Calculated properties

Crystal	Space group	System	Theory	Smallest eigenvalue of the on-site force-constant matrix of B [eV/Å²]	Intermediate principal value of the onsite force-constant tensor Φii of the boron atom [eV/Å²]	on-site force constant of B along the stiffest direction [eV/Å²]
ZnInGaO4	R3m, #160	B replacing In, ordered structure, neutral defect, B relaxed off-site, resembling an interstitial–vacancy pair	DFT-r2SCAN	15.9	35.9	35.9
monoclinic HfO2	P21/c	B on Hf's site, charge -1, B relaxed off the site, like an interstitial beside a vacancy	DFT-PBEsol	14.8	38.8	52.1